DFT results

Task: estimate the r²SCAN result for Hg substituting for Zn in Cd3ZnO4 (Pmn21) (1 in 4) (remark: doubtful: it includes the strain energy of another functional's geometry).
Answer: substitution energy 3.0 eV

Q: What does MACE-MPA-0 (machine-learned potential) give for a Re dopant on a Sn site in fluorite-type Sn2Pt (sublattice concentration 1/16)?
A: The substitution energy is 2.8 eV.

Q: What does r²SCAN give for La substituting for Ca in CaGa4 (I4/mmm) (1 in 9) (remark: doubtful)?
A: The substitution energy is -0.8 eV.

Q: What does HSE06 give for Ge(Al) in CsCl-type AlCo (sublattice concentration 1/16)?
A: The substitution energy is 1.5 eV.

Q: What does r²SCAN give for Zr substituting for Ta (next to 12 Co and 4 Ta) in Ta3NbCo8 (P-4m2) (1 in 6)?
A: The substitution energy is -0.1 eV.

Task: estimate the MACE-MPA-0 (machine-learned potential) result for Si substituting for Ga in Mo2GaC MAX phase (P63/mmc) (1 in 8).
Answer: substitution energy 0.0 eV

Task: estimate the PBEsol result for Ru substituting for Mg in wolframite-type MgMoO4 (P2/c) (1 in 4).
Answer: substitution energy 5.1 eV

Task: estimate the LDA result for Ti(In) in chalcopyrite CuInTe2 (sublattice concentration 1/10) (remark: doubtful: it includes the strain energy of another functional's geometry).
Answer: substitution energy 0.3 eV

Q: What does r²SCAN give for Na(Ba) in BaCuScTe3 (Cmcm, orthorhombic) (sublattice concentration 1/6)?
A: The substitution energy is 2.5 eV.

Q: What does OFR2 give for Mn(V) in F2OV (Pnn2, orthorhombic) (sublattice concentration 1/8) (remark: doubtful: it includes the strain energy of another functional's geometry)?
A: The substitution energy is 2.7 eV.

Task: estimate the MS2 result for Pb(Ag) in L12 AgPt3 (sublattice concentration 1/8) (remark: doubtful: it includes the strain energy of another functional's geometry).
Answer: substitution energy -0.2 eV

Task: estimate the r²SCAN result for Al(Ge) in F6GeK2Mn (R-3, rhombohedral) (sublattice concentration 1/4) (remark: doubtful).
Answer: substitution energy -3.2 eV

Q: What does r2SCAN+D3(BJ) give for P(Se) (next to 6 Bi) in Bi5SbSe2Te7 (P1, triclinic) (sublattice concentration 1/4)?
A: The substitution energy is 1.8 eV.

Q: What does PBEsol give for In(Cr) (site 1 of 2) in C2Cr3 (Cmcm, orthorhombic) (sublattice concentration 1/18)?
A: The substitution energy is 4.8 eV.

Q: What does r²SCAN give for F(S) (site 1 of 2) in BaS3Sr2 (Immm, orthorhombic) (sublattice concentration 1/15)?
A: The substitution energy is -0.5 eV.

Q: What does HSE06 give for Ni(Al) in Al2Ru (I4/mmm, tetragonal) (sublattice concentration 1/18) (remark: doubtful: it includes the strain energy of another functional's geometry)?
A: The substitution energy is 1.7 eV.

Task: estimate the PBEsol result for Mo(Al) (13-fold site) in Al2Fe3Si3 (P-1, triclinic) (sublattice concentration 1/8) (remark: doubtful).
Answer: substitution energy 1.9 eV

Q: What does PBEsol give for Ta(Hf) in ordered Hf0.5Ti1.5Al (P-3m1, trigonal) (sublattice concentration 1/6)?
A: The substitution energy is 0.2 eV.

Task: estimate the PET-OMAD-S (machine-learned potential) result for Na substituting for Zr in Zr2InN (P63/mmc) (1 in 16).
Answer: substitution energy 2.3 eV

Q: What does r²SCAN give for Cd(Cu) in CuS3SnY (Ama2, orthorhombic) (sublattice concentration 1/6)?
A: The substitution energy is 1.3 eV.

Task: estimate the r²SCAN result for F substituting for O in CaCuO2 (P4/mmm) (1 in 16).
Answer: substitution energy -1.4 eV

Task: estimate the PBEsol result for Ta(Y) (next to 12 Si) in RhSi3Y2 (P63/mmc, hexagonal) (sublattice concentration 1/8).
Answer: substitution energy 2.5 eV

Task: estimate the PET-OMat-S (machine-learned potential) result for Sb(Te) (next to 1 Pt and 2 V) in a sheet of PtTe6V2 (sublattice concentration 1/18).
Answer: substitution energy 0.7 eV

Task: estimate the r²SCAN result for C(O) in rutile O2Ru (sublattice concentration 1/16).
Answer: substitution energy 4.0 eV